First-principles data

amorphous In2O3, O atom (bonded to 3 In at 2.12 to 2.26 Å), defect-free, quenched sample 3
functional: r2SCAN with semicore states
remark: such values missed their lab check; a learned potential made the glass; the sign means little, as η is near 1
C_Q (e²qQ/h) of ¹⁷O: 1.70 MHz

amorphous oxide with a metal composition of In:Ga:Zn = 5:1:3, O atom (bonded to 1 In, 1 Ga and 2 Zn at 1.83 to 2.31 Å), defect-free, melt-quenched sample 4
functional: LAK on r2SCAN geometries
remark: such values missed their lab check; a learned potential made the glass
C_Q (e²qQ/h) of ¹⁷O: 2.48 MHz

amorphous In-Ga-Zn oxide (In:Ga:Zn = 5:1:6), O atom (bonded to 4 Zn; 3.38 Å from the defect) at interstitial H (charge -1; as a hydroxyl; nearest metals Zn at 2.4 Å, Ga at 2.5 Å, Zn at 2.6 Å, In at 2.8 Å and In at 3.0 Å)
functional: LAK on r2SCAN geometries
remark: such values missed their lab check; a learned potential made the glass; it may ionize in a larger cell; metals trap two of the electrons, and in HSE06 such forms are almost never as stable as charge +1
C_Q (e²qQ/h) of ¹⁷O: -1.62 MHz

amorphous In-Ga-Zn oxide (In:Ga:Zn = 1:3:2), O atom (bonded to 2 Ga and 1 Zn; 3.22 Å from the defect) at interstitial H (charge -1; as a hydroxyl; nearest metals Ga at 2.4 Å, Zn at 2.7 Å, Ga at 2.9 Å, In at 3.1 Å and In at 3.2 Å)
functional: LAK on r2SCAN geometries
remark: such values missed their lab check; a learned potential made the glass; metals trap two of the electrons, and in HSE06 such forms are almost never as stable as charge +1; includes a lasting rearrangement of the glass
C_Q (e²qQ/h) of ¹⁷O: 5.44 MHz

amorphous InGaZnO4 (cooled at 3 K/ps), O atom (bonded to 2 In and 1 Zn; 3.59 Å from the defect) at an O vacancy (charge 0; the missing O was bonded to 2 In and 1 Zn; nearest metals In at 1.8 Å, In at 1.9 Å, Zn at 2.0 Å, Ga at 3.0 Å and Zn at 3.4 Å)
functional: DFT-r2SCAN
remark: such values missed their lab check; a learned potential made the glass; the sign means little, as η is near 1
C_Q (e²qQ/h) of ¹⁷O: 4.80 MHz
EFG asymmetry parameter η: 0.95

indium zinc oxide (amorphous, 1 In per 1 Zn), O atom (bonded to 1 In and 3 Zn; 1.80 Å from the defect) at interstitial H (charge -1; as a hydroxyl; nearest metals Zn at 2.2 Å, Zn at 2.4 Å, In at 2.6 Å, In at 2.6 Å and In at 2.7 Å)
functional: DFT-r2SCAN
remark: such values missed their lab check; a learned potential made the glass; metals trap two of the electrons, and in HSE06 such forms are almost never as stable as charge +1; includes a lasting rearrangement of the glass
C_Q (e²qQ/h) of ¹⁷O: 3.53 MHz
EFG asymmetry parameter η: 0.59

amorphous In-Ga-Zn oxide (In:Ga:Zn = 4:1:1), O atom (bonded to 3 In and 1 Ga at 1.84 to 2.48 Å), defect-free, quenched sample 3
functional: r2SCAN with semicore states
remark: such values missed their lab check; a learned potential made the glass; the sign means little, as η is near 1
C_Q (e²qQ/h) of ¹⁷O: 3.14 MHz

amorphous oxide with a metal composition of In:Ga:Zn = 2:1:1, O atom (bonded to 2 In, 1 Ga and 1 Zn; 2.33 Å from the defect) at interstitial H (charge -1; as H on metal; nearest metals Zn at 1.5 Å, Ga at 2.1 Å, In at 2.6 Å, In at 3.2 Å and Ga at 3.5 Å)
functional: LAK on r2SCAN geometries
remark: such values missed their lab check; a learned potential made the glass; usually not the lowest form at this charge
C_Q (e²qQ/h) of ¹⁷O: -2.27 MHz

amorphous oxide with a metal composition of In:Ga:Zn = 1:1:2, O atom (bonded to 1 In, 1 Ga and 1 Zn; 3.62 Å from the defect) at an O vacancy holding one H (charge -1; as H on metal; the missing O was bonded to 2 Ga and 1 Zn; nearest metals In at 1.8 Å, Zn at 2.1 Å, Ga at 2.7 Å, In at 3.0 Å and Ga at 3.1 Å)
functional: DFT-r2SCAN
remark: such values missed their lab check; a learned potential made the glass; it may ionize in a larger cell; metals trap two of the electrons, and in HSE06 such forms are almost never as stable as charge +1
C_Q (e²qQ/h) of ¹⁷O: 4.58 MHz
EFG asymmetry parameter η: 0.18

indium zinc oxide (amorphous, 1 In per 3 Zn), O atom (bonded to 4 Zn at 1.99 to 2.13 Å), defect-free, melt-quenched sample 1
functional: DFT-r2SCAN
remark: such values missed their lab check; a learned potential made the glass; the sign means little, as η is near 1
C_Q (e²qQ/h) of ¹⁷O: 2.71 MHz
EFG asymmetry parameter η: 0.98

amorphous oxide with a metal composition of In:Ga:Zn = 3:1:1, O atom (bonded to 3 In and 1 Ga at 1.91 to 2.62 Å), defect-free, melt-quenched sample 1
functional: HSE06 on r2SCAN geometries
remark: such values missed their lab check; a learned potential made the glass
C_Q (e²qQ/h) of ¹⁷O: 4.11 MHz

amorphous In-Ga-Zn oxide (In:Ga:Zn = 4:2:3), O atom (bonded to 2 In, 1 Ga and 1 Zn; to 2 In and 1 Zn without the defect; 3.06 Å from the defect) at an O vacancy holding two H (charge +2; as one H on metal and a hydroxyl; the missing O was bonded to 4 In; nearest metals In at 2.1 Å, In at 2.3 Å, In at 2.6 Å, In at 2.6 Å and In at 3.3 Å)
functional: LAK on r2SCAN geometries
remark: such values missed their lab check; a learned potential made the glass; the sign means little, as η is near 1
C_Q (e²qQ/h) of ¹⁷O: -1.94 MHz

amorphous oxide with a metal composition of In:Ga:Zn = 1:2:1, O atom (bonded to 2 In and 1 Ga; 2.96 Å from the defect) at an O vacancy holding one H (charge -1; as H on metal; the missing O was bonded to 1 In, 2 Ga and 1 Zn; nearest metals Ga at 1.8 Å, In at 2.0 Å, In at 2.2 Å, Zn at 2.5 Å and In at 3.2 Å)
functional: LAK on r2SCAN geometries
remark: such values missed their lab check; a learned potential made the glass; the structure isn't a minimum in HSE06; metals trap two of the electrons, and in HSE06 such forms are almost never as stable as charge +1
C_Q (e²qQ/h) of ¹⁷O: 3.48 MHz

indium zinc oxide (amorphous, 5 In per 1 Zn), O atom (bonded to 3 In and 1 Zn; to 3 In without the defect; 2.42 Å from the defect) at an O vacancy (charge +2; the missing O was bonded to 2 In and 1 Zn; nearest metals In at 1.9 Å, Zn at 2.0 Å, In at 2.2 Å, In at 3.0 Å and In at 3.2 Å)
functional: LAK on r2SCAN geometries
remark: such values missed their lab check; a learned potential made the glass; the structure isn't a minimum in HSE06
C_Q (e²qQ/h) of ¹⁷O: -2.31 MHz

amorphous oxide with a metal composition of In:Ga:Zn = 3:1:2, O atom (bonded to 1 In, 1 Ga and 1 Zn at 1.83 to 2.13 Å), defect-free, melt-quenched sample 3
functional: LAK on r2SCAN geometries
remark: such values missed their lab check; a learned potential made the glass
C_Q (e²qQ/h) of ¹⁷O: -4.83 MHz

amorphous oxide with a metal composition of In:Ga:Zn = 2:1:3, O atom (bonded to 2 In and 2 Zn; 3.05 Å from the defect) at an O vacancy (charge 0; the missing O was bonded to 1 In, 1 Ga and 2 Zn; nearest metals Ga at 1.7 Å, In at 1.9 Å, Zn at 2.0 Å, Zn at 2.6 Å and Ga at 2.8 Å)
functional: HSE06 on r2SCAN geometries
remark: such values missed their lab check; a learned potential made the glass; it may ionize in a larger cell
C_Q (e²qQ/h) of ¹⁷O: 3.48 MHz

amorphous oxide with a metal composition of In:Ga:Zn = 2:1:2, O atom (bonded to 2 In and 2 Zn; 3.07 Å from the defect) at an O vacancy (charge 0; the missing O was bonded to 2 In and 2 Zn; nearest metals Zn at 1.8 Å, In at 1.9 Å, Zn at 2.2 Å, In at 2.5 Å and In at 2.9 Å)
functional: HSE06 on r2SCAN geometries
remark: such values missed their lab check; a learned potential made the glass; it may ionize in a larger cell
C_Q (e²qQ/h) of ¹⁷O: 3.24 MHz

amorphous In-Ga oxide (In:Ga = 1:2), O atom (bonded to 3 Ga; 3.94 Å from the defect) at interstitial H (charge -1; as H on metal; nearest metals In at 1.8 Å, Ga at 1.9 Å, Ga at 3.2 Å, In at 3.3 Å and Ga at 3.7 Å)
functional: DFT-r2SCAN
remark: such values missed their lab check; a learned potential made the glass; usually not the lowest form at this charge
C_Q (e²qQ/h) of ¹⁷O: 6.74 MHz
EFG asymmetry parameter η: 0.21

indium gallium oxide (amorphous, 1 In per 1 Ga), O atom (bonded to 3 In and 1 Ga at 2.06 to 2.22 Å), defect-free, melt-quenched sample 4
functional: HSE06 on r2SCAN geometries
remark: such values missed their lab check; a learned potential made the glass
C_Q (e²qQ/h) of ¹⁷O: 1.80 MHz

amorphous oxide with a metal composition of In:Ga:Zn = 1:1:4, O atom (bonded to 1 Ga and 3 Zn; 3.53 Å from the defect) at an O vacancy (charge 0; the missing O was bonded to 4 Zn; nearest metals Zn at 1.7 Å, Zn at 1.8 Å, Zn at 2.0 Å, Zn at 2.1 Å and Zn at 2.8 Å)
functional: DFT-r2SCAN
remark: such values missed their lab check; a learned potential made the glass
C_Q (e²qQ/h) of ¹⁷O: 1.77 MHz
EFG asymmetry parameter η: 0.52

non-crystalline Ga2O3, O atom (bonded to 3 Ga; 2.81 Å from the defect) at an O vacancy holding one H (charge +1; as H on metal; the missing O was bonded to 3 Ga; nearest metals Ga at 1.7 Å, Ga at 1.8 Å, Ga at 2.4 Å, Ga at 3.0 Å and Ga at 3.1 Å)
functional: DFT-r2SCAN
remark: such values missed their lab check; a learned potential made the glass; includes a lasting rearrangement of the glass
C_Q (e²qQ/h) of ¹⁷O: 4.08 MHz
EFG asymmetry parameter η: 0.23

amorphous In-Ga oxide (In:Ga = 3:1), O atom (bonded to 2 In and 1 Ga; 2.85 Å from the defect) at interstitial H (charge +1; as a hydroxyl; nearest metals In at 2.8 Å, Ga at 2.9 Å, In at 2.9 Å, In at 3.1 Å and In at 3.1 Å)
functional: HSE06 on r2SCAN geometries
remark: such values missed their lab check; a learned potential made the glass; includes a lasting rearrangement of the glass
C_Q (e²qQ/h) of ¹⁷O: 5.34 MHz